Simulation summary

At the r²SCAN + defect scattering theory level, an interstitial fluorine atom (F_{i}) in orthorhombic PtSi (Pnma) (remark: not checked against measurements; the crystal distorts easily, so it may depend on the cell; a host atom left its site as it relaxed) shows a direction-averaged residual resistivity per atomic percent in the dilute limit of 29.5 μΩ cm per at.%.

At the DFT-LDA level, polar orthorhombic (Pca21) HfO2 with Al on 6.25% of the cation sites and Ta on 6.25% of the cation sites ((001) film, 0% epitaxial strain, one Hf28Al2Ta2O64 SQS supercell) (remark: not checked against measurements) shows an a-axis length of 5.178 Å, a lattice parameter b of 4.941 Å and a cell parameter c of 4.976 Å.